Computed values

gaseous pyrrole / ωB97X-D3(BJ) / r(C–H): 1.079 Å / shortest C–C bond length: 1.371 Å / longest C–C bond: 1.425 Å / r(N–C): 1.370 Å / r(N–H): 1.003 Å
gaseous CH2SH⁺, singlet, cation of: sulfanylmethyl radical / ωB97X-D3(BJ) / r(C–H): 1.088 Å / internuclear separation R(C–S): 1.609 Å / r(S–H): 1.352 Å